Simulation summary

With r2SCAN meta-GGA, we obtain for Ba9In4(101) [I4/m, #87] (film thickness 16.2 Å) a mean nearest-neighbor separation of 3.552 angstrom, a height difference between the highest and lowest nuclei in the film of 15.13 angstrom and a min. internuclear distance of 3.417 angstrom. With r2SCAN meta-GGA, we obtain for the (11-20) surface of Sr2AuN [R-3m] (7.6 Å film) a mean nearest-neighbor separation of 2.602 angstrom, a height difference between the highest and lowest nuclei in the film of 6.070 angstrom and a min. internuclear distance of 2.387 angstrom. Calculations on a sheet of Na2HfI6 [R-3] (2 layers) with HSE06+D3 yield a mean nearest-neighbor separation of 2.923 angstrom, a thickness between the outermost atoms of 10.32 angstrom and a mean interlayer distance of 6.937 angstrom. With DFT (PBEsol), we obtain for a (010) surface slab of Ir2Pt (ca. 12 Å thick, outermost iridium exchanged for rhodium) a mean nearest-neighbor separation of 2.660 angstrom, a thickness between the outermost atoms of 9.512 angstrom and a distance from a substituent to the closest unsubstituted atom of the slab of 2.626 angstrom. Calculations on Cs2PdSb2(010) [Cmcm, #63] (film thickness 15.1 Å) with HSE06 hybrid DFT yield a mean nearest-neighbor separation of 3.073 angstrom, a height difference between the highest and lowest nuclei in the film of 13.58 angstrom and a min. internuclear distance of 2.678 angstrom. Calculations on the (100) surface of CrB-type LaGa [Cmcm] (4.5 Å film) with r2SCAN meta-GGA yield a mean nearest-neighbor separation of 2.768 angstrom, a height difference between the highest and lowest nuclei in the film of 2.691 angstrom and a min. internuclear distance of 2.542 angstrom. Calculations on AuAg4In(100) [C2/m, #12] (film thickness 13.0 Å) with r2SCAN meta-GGA yield a mean nearest-neighbor separation of 2.849 angstrom, a height difference between the highest and lowest nuclei in the film of 11.42 angstrom and a min. internuclear distance of 2.826 angstrom. Calculations on hcp Ca(0001) (film thickness 19.2 Å) with r2SCAN meta-GGA yield a mean nearest-neighbor separation of 3.915 angstrom, a height difference between the highest and lowest nuclei in the film of 16.15 angstrom and a min. internuclear distance of 3.906 angstrom.